Calculated properties

Hf5Co6Al [Immm] by r²SCAN → mean Hf Bader volume 13.6 Å^3, mean Co Bader volume 17.3 Å^3, mean Al Bader volume 10.7 Å^3
Hf3Zr3AlSb2 [P-62m] by r²SCAN → size of the Zr NMR quadrupolar coupling CQ 8.15 MHz, highest NQR transition frequency for Zr 2.44 MHz, Al-site Vzz -2.22 ×10²¹ V/m², asymmetry parameter of the electric field gradient at Al 0.00, size of the Al NMR quadrupolar coupling CQ 7.86 MHz, highest NQR transition frequency for Al 2.36 MHz
CeIrSi [P213] by r²SCAN → mean Ce Bader volume 21.1 Å^3, mean Ir Bader volume 28.9 Å^3, mean Si Bader volume 13.8 Å^3
Sc2InSn2 [P4/mbm] by r²SCAN → maximum ρλ over the transport axes 23.4 ×10⁻¹⁶ Ω m²
Sc3Ru3Ge2As [P-62m] by r²SCAN → bare plasma frequency ωpl 4.02 eV, Fermi-surface rms average of vF 5.00 ×10⁵ m/s, resistivity–mean free path product (ρλ) 15.4 ×10⁻¹⁶ Ω m², smallest principal plasma frequency 1.14 eV, ωp,max 6.77 eV, resistivity–mean free path product along the best axis 5.41 ×10⁻¹⁶ Ω m²
Mg14FeCrO16 [Pmmm] by r2SCAN+U → me* 32.00 m_e
Ba8RuAg2 [C2/m] by r2SCAN+rVV10 → mean Ba Bader volume 50.3 Å^3, mean Ru Bader volume 40.6 Å^3, mean Ag Bader volume 44.6 Å^3
ZnSbN [Cm] by r2SCAN+rVV10 → elastic constant C44 0.7 GPa, elastic constant C55 3.2 GPa, elastic constant C66 14.1 GPa, elastic constant C15 -0.8 GPa, elastic constant C25 0.2 GPa, elastic constant C35 2.1 GPa